Computed values

Calculations on Mo(NH2)(PF3)4* → Mo(PF3)4* + NH2* on the Mo/N-terminated β-Mo2N(001) surface with harmonic transition-state theory on r2SCAN+rVV10//rev-vdW-DF2 (remark: the same calculation in rev-vdW-DF2 missed its lab check on barriers; only an estimate, as no saddle converged) yield a log10 k_fwd (s⁻¹) at 200 °C of 3.6, a log10 k_fwd (s⁻¹) at 300 °C of 5.4, a log10 k_fwd (s⁻¹) at 400 °C of 6.6 and a log10 kb (s⁻¹ per site, unit coverages) at 300 °C of 4.1.
With r2SCAN+rVV10, we obtain for a gain peak (mostly the bend of OH bonded to two Al; the lower in wavenumber of 2 such) in the infrared difference spectrum (after less before, reacting groups only, field normal to the surface, 20 cm-1 line width) of the step O-H* + HfCl4 → O-HfCl3* + HCl on amorphous Al2O3 with 7.2 OH/nm² (1.1 nm² surface cell) (remark: such values missed their lab check in r2SCAN+rVV10; one small patch, and a learned potential made the glass; other bonds also changed, which the equation doesn't show; the product may have lower forms) a harmonic vibrational frequency of 1115 1/cm.
With HSE06 on r2SCAN geometries, we obtain for an In atom (neighbours O at 2.04, 2.05, 2.24, 2.28 and 2.56 Å; H at 1.97 Å; nearest metal Zn at 3.03 Å; 1.97 Å from the defect) at an O vacancy holding one H (charge 0; as H on metal; the missing O was bonded to 1 In, 2 Ga and 1 Zn; nearest metals Ga at 1.8 Å, In at 1.9 Å, Zn at 2.6 Å, Ga at 2.6 Å and In at 3.6 Å) in amorphous mixed oxide of indium, gallium and zinc in the atomic proportions 1:2:1 (remark: not checked against measurements; a learned potential made the glass; this method's Ga and In couplings were 30 to 70% too small in two measured radicals; the isotropic part lacks core polarization; this form is never the stable one in HSE06) an isotropic ¹¹⁵In HFCC of 74.6 MHz, a ¹¹⁵In A-tensor principal value (smallest by absolute value) of 61.9 MHz, an intermediate-magnitude principal value of the ¹¹⁵In hyperfine tensor of 64.1 MHz and a strongest principal hyperfine coupling to the indium-115 nucleus of 97.8 MHz.
Calculations on the reaction Al(EtCp)Cl2* → AlCl2* + (EtCp)* on Al/Ir-terminated IrAl(110) with harmonic transition-state theory on RPBE//rev-vdW-DF2 (remark: an adsorbate's ring lies on the surface, and has nearly left its metal) yield a log10 k_fwd (s⁻¹) at 200 °C of 7.8, a log10 k_fwd (s⁻¹) at 300 °C of 8.9 and a log10 k_fwd (s⁻¹) at 400 °C of 9.7.
With DFT (r2SCAN), we obtain for Co impurity in rhodium aluminide (#221) (Δμi ≤ 0 and vacancy E_f ≥ 0 as the only bounds on the rich limits, no limits from other compounds) (remark: this method missed its lab check) an equilibrium activation energy Q for diffusion via Al vacancies in the Rh-rich limit, measured from its lowest-energy site of 2.58 eV and an activation energy for Al-vacancy-mediated diffusion at equilibrium under Al-rich conditions, referenced to the most stable site of 6.68 eV.
Calculations on a surface Ga atom (bonded to 3 N, and to F of the adsorbate; 0.1 Å below the adsorbate-free surface's top heavy atom) beside intact adsorbed MoF6 on GaN(10-10) (clean surface) (1.01 nm⁻² coverage) with HSE06 ΔSCF on r2SCAN+rVV10 geometries (remark: its lab check passed, but had no case like this) yield a binding energy offset of the gallium 2p3/2 photoemission peak from the substrate's own peak of 0.53 eV.
Calculations on the (Ba_Hf–F_O) defect complex in monoclinic hafnium dioxide (#14) (-3 charge state, on the oxygen site with 3 hafnium neighbors between 2.04 and 2.14 Å) with DFT (r2SCAN) (remark: such values missed their lab check) yield an initial-state shift in O 1s core-electron binding energy (ΔCEBE) from its perfect-crystal value, for a single atom 3.1 Å from the defect center of -0.52 eV, an initial-state shift in O 1s core-electron binding energy (ΔCEBE) from its perfect-crystal value, for a single atom 3.3 Å from the defect center of -1.23 eV, an initial-state ΔEB(O 1s), defective minus perfect crystal, for a single atom 3.8 Å from the defect centre (lower signed value of 2 site types there) of -1.02 eV, an initial-state ΔEB(O 1s) w.r.t. perfect crystal (one atom at r = 3.8 Å from defect center, higher-valued of 2 site types at this r) of -0.41 eV and an initial-state shift in O 1s core-electron binding energy (ΔCEBE) from its perfect-crystal value, for a single atom 4.0 Å from the defect center of -0.94 eV.
With r2SCAN+rVV10, we obtain for the band of the Si-O stretch of OH bonded to Si (mixed with the bend of OH bonded to Si; motion of the slab's own bonds; 9 modes per cell) at the reacting site before the step O-H* + Hf(OiPr)4 → O-Hf(OiPr)3* + iPrOH on OH-terminated α-cristobalite SiO2(101) with 4.9 single Si-OH groups per nm² (1.6 nm² surface cell) (remark: such values missed their lab check in r2SCAN+rVV10) a lower end of the band's harmonic frequency range of 889 1/cm, a harmonic wave number of the uppermost mode in the band of 957 1/cm, a harmonic wavenumber ν̃ probed by a surface-normal electric field of 931 1/cm and a harmonic vibrational frequency (E ∥ surface) of 912 1/cm.